Calculations on an inhibitor layer of benzenethiol (bound by PhSH → C6H5S* + ½ H2) on clean Ru(0001) surface (1.57 nm² cell) with optB88-vdW//r2SCAN+rVV10 (remark: r2SCAN+rVV10 missed its lab check on layers' densities and losses) yield a saturated surface coverage, with filling stopped when sites run out or the energy gain per further molecule is more than 2.0 eV below that of the first of 2.5 molecules per nm².

Calculations on an inhibitor layer of (dimethylamino)dimethyl(octyl)silane (bound by SiMe2(nOct)(NMe2) → SiC12H28N* + ½ H2) on bare TiN(100) (1.78 nm² cell) with rev-vdW-DF2//r2SCAN+rVV10 (remark: r2SCAN+rVV10 missed its lab check on layers' densities and losses; this layer may not form) yield a saturated surface coverage, with filling stopped when sites run out or the energy gain per further molecule is more than 0.5 eV below that of the first of 1.1 molecules per nm².

With rev-vdW-DF2//r2SCAN+rVV10, we obtain for an inhibitor layer of (dimethylamino)dimethyl(octyl)silane (bound by SiMe2(nOct)(NMe2) + H* → SiC10H23* + C2H7N) on amorphous HfO<sub>2</sub> with 6.7 OH per 100 Å² of surface (1.19 nm² cell) (remark: r2SCAN+rVV10 missed its lab check on layers' densities and losses; one patch of a glass that a learned potential made; sensitive to the site; this layer may not form) a saturated surface coverage, with filling stopped when sites run out or the energy gain per further molecule is more than 1.0 eV below that of the first of 3.3 molecules per nm².

Calculations on an inhibitor layer of (dimethylamino)dimethyl(3,3,3-trifluoropropyl)silane (bound by SiMe2(C2H4CF3)(NMe2) → SiC7H15NF3* + ½ H2) on clean Mo(110) surface (1.54 nm² cell) with rev-vdW-DF2//r2SCAN+rVV10 (remark: r2SCAN+rVV10 missed its lab check on layers' densities and losses) yield a saturated surface coverage, with filling stopped when sites run out or the energy gain per further molecule is more than 1.1 eV below that of the first of 2.0 molecules per nm².

With optB88-vdW//r2SCAN+rVV10, we obtain for an inhibitor layer of 3-hexyne (bound by hexyne → C6H9* + ½ H2) on bare cubic-phase TaN(100) with a distortion (1.54 nm² cell) (remark: r2SCAN+rVV10 missed its lab check on layers' densities and losses; its electronic state is in doubt) a saturated surface coverage, with filling stopped when sites run out or the energy gain per further molecule is more than 1.5 eV below that of the first of 3.2 molecules per nm².